[DFT-PBEsol] Sc4FeGa3 (space group P4/mmm): bulk modulus K = 96 GPa
[vdW-DF2] SrBa2NSb (space group P4/mmm, #123): bulk modulus K = 38 GPa
[PET-OMat-S (machine-learned potential)] TiPd2Sn (space group I4/mmm, #139): bulk modulus K = 141 GPa
[DFT-PBEsol] Na2GaAlO4 (space group I-4, #82): bulk modulus K = 76 GPa
[DFT-PBEsol] FrLiAg2S2 (space group C2/m, #12): bulk modulus K = 12 GPa
[MACE-MPA-0 (machine-learned potential)] LaNiN (space group P42/mmc, #131): bulk modulus K = 110 GPa
[DFT-r2SCAN] MoRu4Ni3 (space group Pmm2, #25): bulk modulus K = 280 GPa
[DFT-PBEsol] LaRuIrB2 (space group I-4m2, #119): bulk modulus K = 135 GPa